According to DFT (LDA), SrGe2Se3 [P-3m1] (remark: doubtful) has a mean electronic relative permittivity of 15.74 and a long-wavelength refractive index (mean over directions) of 3.967.

At the PBEsol+D3(BJ) level, Sr3Be3SbAs2H3 [R3] shows a mean electronic relative permittivity of 9.296 and a long-wavelength refractive index (mean over directions) of 3.049.

According to DFT-PBEsol, Fr3TeS [P-6] has a mean electronic relative permittivity of 4.516 and a long-wavelength refractive index (mean over directions) of 2.125.

According to DFT-PBEsol, Cs2CaTeS [Ima2] has a mean electronic relative permittivity of 3.900 and a long-wavelength refractive index (mean over directions) of 1.975.

According to DFT-PBEsol, RbIBr2 [P6_3/mmc] has a mean electronic relative permittivity of 2.835, a long-wavelength refractive index (mean over directions) of 1.684 and a birefringence (extraordinary less ordinary index) of 0.594.

According to DFT-PBEsol, Ca2Al7GaO14 [P1] has a mean electronic relative permittivity of 2.928 and a long-wavelength refractive index (mean over directions) of 1.711.

At the DFT-PBEsol level, CsRbIBr [Imm2] shows a mean electronic relative permittivity of 2.780 and a long-wavelength refractive index (mean over directions) of 1.667.

At the DFT-PBEsol level, K2Li2TeSe [Pmc2_1] shows a mean electronic relative permittivity of 4.571 and a long-wavelength refractive index (mean over directions) of 2.138.

At the DFT-PBEsol level, MgCd2Zn3Se6 [P3m1] (in the MgCd2Zn3S6 lattice) (remark: doubtful) shows a mean electronic relative permittivity of 6.973 and a long-wavelength refractive index (mean over directions) of 2.641.

At the DFT-PBEsol level, CdZnTe2 [Pmc2_1] (shear strain of +1.5% between the [100] and [001] directions) (remark: doubtful) shows a mean electronic relative permittivity of 8.761 and a long-wavelength refractive index (mean over directions) of 2.960.

At the DFT-r2SCAN level, AlGaTe5 [I-4] shows a mean electronic relative permittivity of 11.11 and a long-wavelength refractive index (mean over directions) of 3.334.

According to DFT-PBEsol, LiNbO3-type ZnSnO3 [R3c] (+2.25% uniaxial strain along [0001]) (remark: doubtful) has a mean electronic relative permittivity of 4.997 and a long-wavelength refractive index (mean over directions) of 2.235.

At the r²SCAN+D3(BJ)-ATM level, Cs2AgBiCl6 double perovskite [Fm-3m] (-0.8% biaxial strain in the (001) plane) shows a mean electronic relative permittivity of 3.868, a long-wavelength refractive index (mean over directions) of 1.967 and a birefringence (extraordinary less ordinary index) of -0.018.

At the DFT-PBEsol level, thortveitite-type Sc2Ge2O7 shows a mean electronic relative permittivity of 3.888 and a long-wavelength refractive index (mean over directions) of 1.972. In experiments on it, the refractive index is 1.847.

According to DFT-PBEsol, Pb3MgS4 [Amm2] (remark: doubtful) has a mean electronic relative permittivity of 12.47 and a long-wavelength refractive index (mean over directions) of 3.531.

At the r²SCAN+D3(BJ) level, BaSrLa2I10 [C2] shows a mean electronic relative permittivity of 4.697 and a long-wavelength refractive index (mean over directions) of 2.167.

According to AM05, CaSnSeO6 [P312] has a mean electronic relative permittivity of 3.632, a long-wavelength refractive index (mean over directions) of 1.906 and a birefringence (extraordinary less ordinary index) of -0.195.

According to DFT-r2SCAN, KBaAs [F-43m] has a mean electronic relative permittivity of 5.557, a long-wavelength refractive index (mean over directions) of 2.357 and a birefringence (extraordinary less ordinary index) of 0.000.

At the r²SCAN+D3(BJ)-ATM level, hexagonal La2O3 (+3% [11-20] uniaxial strain) shows a mean electronic relative permittivity of 4.449 and a long-wavelength refractive index (mean over directions) of 2.109. As measured, unstrained La2O3 (P-3m1) has an electronic permittivity of 4 (from refractive index squared) and a refractive index of 1.89 (at 2000 nm).

At the DFT-PBEsol level, AlInN2 [P-4m2] (remark: doubtful) shows a mean electronic relative permittivity of 6.423 and a long-wavelength refractive index (mean over directions) of 2.534.

At the DFT-PBEsol level, Mg3Hf3Ir3In2Ga [Imm2] (remark: doubtful) shows a mean electronic relative permittivity of 19.58 and a long-wavelength refractive index (mean over directions) of 4.425.

According to DFT-PBEsol, LiZrPdIn [F-43m] (remark: doubtful) has a mean electronic relative permittivity of 21.48 and a long-wavelength refractive index (mean over directions) of 4.634.

According to DFT-PBEsol, AcAgOSe [P4/nmm] (remark: doubtful) has a mean electronic relative permittivity of 7.551 and a long-wavelength refractive index (mean over directions) of 2.748.

According to DFT-PBEsol, SnSi3O8 [Immm] has a mean electronic relative permittivity of 3.771 and a long-wavelength refractive index (mean over directions) of 1.942.

At the DFT (LDA) level, scheelite-type CaMoO4 [I4_1/a] shows a mean electronic relative permittivity of 4.045, a long-wavelength refractive index (mean over directions) of 2.011 and a birefringence (extraordinary less ordinary index) of 0.007. In the lab, CaMoO4 (I41/a) shows a refractive index of 1.974 (powellite, tetragonal, at 589 nm) and a size of the birefringence of 0.011 (powellite, at 589 nm).

According to DFT-PBEsol, K3LiO2 [Pn-3m] has a mean electronic relative permittivity of 3.352, a long-wavelength refractive index (mean over directions) of 1.831 and a birefringence (extraordinary less ordinary index) of 0.000.

According to DFT-r2SCAN, Mg4GeSe4S [Cm] has a mean electronic relative permittivity of 9.452 and a long-wavelength refractive index (mean over directions) of 3.074.

At the DFT-PBEsol level, MgZn7O8 [P3m1] (-3% biaxial strain in the (0001) plane) (remark: doubtful) shows a mean electronic relative permittivity of 4.774 and a long-wavelength refractive index (mean over directions) of 2.185.

According to DFT-PBEsol, Pb3ZnSTe3 [Amm2] (remark: doubtful) has a mean electronic relative permittivity of 17.77 and a long-wavelength refractive index (mean over directions) of 4.215.

At the AK13 level, K2Cs2SSe [P4mm] shows a mean electronic relative permittivity of 2.870, an onset of strong absorption (10 per μm) of 5.066 eV, a reflectance at 589 nm of 7.099 %, a refractive index at 589 nm of 1.726, an extinction coefficient at 589 nm of 0.000 and a refractive index at 193 nm of 2.442.

According to DFT-r2SCAN, CaPb2SnTe4 [P4/mmm] (+2.4% biaxial strain in the (001) plane) (remark: doubtful) has a mean electronic relative permittivity of 18.53 and a long-wavelength refractive index (mean over directions) of 4.305.

At the DFT-PBEsol level, Sc4Se4TeS [C2/m] (remark: doubtful) shows a mean electronic relative permittivity of 11.41 and a long-wavelength refractive index (mean over directions) of 3.379.